DFT results

compound & symmetry & case & functional & remark & result \\
\hline
LiPrS2 & R-3m & - & r²SCAN & - & average volume per atom 22.6 Å^3/atom \\
PbAl2O4 & Ama2 & - & r²SCAN & - & computed E$_{g}$ 4.48 eV \\
orthorhombic Sr$_{5}$Pt$_{4}$ & Pnma & - & r²SCAN & - & average volume per atom 27.9 Å^3/atom \\
orthorhombic Co$_{2}$CuGe$_{2}$ & Pmma & - & r²SCAN & - & mass density 8.62 g/cm^3; E$_{compound}$ − E$_{competing}$ phases 25 meV per atom; cohesive energy E$_{c}$ 4.28 eV per atom; D(E$_{F}$) 0.41 per eV per atom \\
tetragonal CuZn$_{2}$AlS$_{4}$ & I$\bar{4}$2m & - & r²SCAN & - & magnetic moment 0.00 μB/atom \\
LaBi3S6 & P21/m & (100) surface & r2SCAN+rVV10 & - & surface energy per unit area 0.48 J/m² \\
hexagonal CaP (calcium monophosphide) & P$\bar{6}$2m & (11$\bar{2}$0) face & r2SCAN+rVV10 & - & surface energy per unit area 0.95 J/m² \\
tetragonal Sc$_{5}$Ni$_{2}$Bi & I4/mcm & no spin & r²SCAN & - & average volume per atom 20.4 Å^3/atom \\
GeI3 & Pnma & - & HSE06 & - & computed E$_{g}$ 2.66 eV \\
hexagonal Th$_{3}$TlC$_{2}$ & P6$_{3}$/mmc & - & r²SCAN & - & modulus of rigidity (G) 36 GPa; Young modulus 95 GPa \\
PbSnS2 & Pmc21 & (001) surface & r2SCAN+rVV10 & - & surface energy per unit area 0.33 J/m² \\
monoclinic MgB$_{2}$O$_{4}$ (magnesium metaborate) & C2/c & - & r2SCAN+rVV10 & - & average volume per atom 7.8 Å^3/atom \\
rhombohedral NaInSe$_{2}$ & R$\bar{3}$m & - & r²SCAN & - & heat of formation -1.01 eV per atom \\
hexagonal NbCrGe & P$\bar{6}$2m & - & PBEsol+DMFT at 600 K with a fixed double counting, paramagnetic & - & DMFT-calculated electronic gap of the paramagnet 0.0 eV; DMFT mass renormalization 2.80; Sommerfeld constant per formula unit calculated within DMFT 22.2 mJ/(mol K²); maximum DMFT instantaneous local moment √⟨m_z²⟩ 2.60 μB; largest long-lived local moment along one axis in paramagnetic DMFT 1.60 μB \\
rhombohedral BaAl$_{2}$O(BO$_{3}$)$_{2}$ & R32 & - & r²SCAN & - & modulus of rigidity (G) 29 GPa; Young modulus 80 GPa \\
orthorhombic MgCdSe$_{2}$ & Pmn2$_{1}$ & light: 450, lifetime: 1, gap: HSE06, bands: semilocal, hole mobility: 10 & AMSET (on r2SCAN's bands) & with an input set by hand & electron mobility in the cell 202.3 cm²/Vs \\
tetragonal MgGa$_{2}$GeN$_{4}$ & I$\bar{4}$2m & - & r²SCAN & - & bulk modulus 181 GPa \\
LiSiB & P63mc & - & r²SCAN & - & bulk modulus 119 GPa \\
BaAg2SiS4 & I-42m & (001) surface & r²SCAN & - & surface energy per unit area 0.37 J/m² \\
orthorhombic SrZnSnSe$_{4}$ & Ama2 & - & r2SCAN+rVV10 & - & magnetic moment 0.00 μB/atom \\
monoclinic SrCaCu(PO$_{4}$)$_{2}$ & Cm & double counting: fixed, bands: pbesol, kelvin: 600 & PBEsol+DMFT at 600 K with a fixed double counting, paramagnetic & - & largest long-lived local moment along one axis in paramagnetic DMFT 0.80 μB; maximum DMFT instantaneous local moment √⟨m_z²⟩ 0.90 μB \\
trigonal Na$_{3}$ScBr$_{6}$ & P$\bar{3}$1c & - & r²SCAN & - & modulus of rigidity (G) 7 GPa; Young modulus 20 GPa \\
rhombohedral Sc$_{2}$SiTe & R$\bar{3}$m & - & r²SCAN & - & mass density 4.40 g/cm^3; E$_{compound}$ − E$_{competing}$ phases 45 meV per atom; cohesive energy E$_{c}$ 4.81 eV per atom; D(E$_{F}$) 0.15 per eV per atom \\
Ba3SrSb2O9 & P-1 & (1-20) surface & r²SCAN & - & surface energy per unit area 1.02 J/m² \\
orthorhombic TaVO$_{4}$ & Cmmm & - & HSE06 & - & largest local moment 1.55 μB; magnetic polarization J 0.00 T; energetic preference for ferromagnetism over the lowest-lying alternative ordering -4 meV per magnetic atom \\
monoclinic C$_{6}$H$_{5}$OF (fluorophenol) & P2$_{1}$ & - & G0W0 with the Bethe-Salpeter equation (from r2SCAN) & - & computed E$_{g}$^opt (G0W0+BSE) 4.65 eV; lowest direct exciton energy (G0W0+BSE) 4.65 eV; computed binding energy of the exciton associated with the optical gap 2.00 eV; lowest singlet exciton binding energy based on G0W0 quasiparticle energies 2.00 eV \\
tetragonal Ta$_{5}$Ge$_{3}$ & I4/mcm & - & r²SCAN & - & average volume per atom 16.5 Å^3/atom \\
orthorhombic Ba$_{3}$CaO$_{4}$(010) surface & Amm2 & - & r²SCAN & - & surface energy per unit area 0.57 J/m² \\
CrOF & Pmn21 & - & the RPA on the spins' coupling (on r2SCAN+U's orbitals) & - & FM stabilisation energy in the random-phase approximation (RPA) -10 meV per magnetic atom \\
monoclinic AgMgGaTe$_{3}$ & Cc & - & r²SCAN & - & average volume per atom 31.8 Å^3/atom \\
orthorhombic Mn$_{2}$Pd$_{5}$Zn(041) surface & Pbam & - & r²SCAN & - & vacuum work function 4.60 eV \\
B2 RhAl & Pm-3m & - & r²SCAN & - & magnetic moment 0.00 μB/atom \\